compound & system & functional & remark & (+6/+4) charge transition level above the a-InGaZnO4 VBM [eV] \\
\hline
substitutional nitrogen (N_O) with additional fluorine near the a-SiO2/a-InGaZnO4 heterointerface & 6.5 Å into the amorphous InGaZnO4 from interface 1 & TASK & one site in one model; one charge is only metastable; the glass itself may hold the carrier; includes a wider rearrangement of the stack; an unsure charge correction; the same calculation in HSE06 missed its lab check & -0.95 \\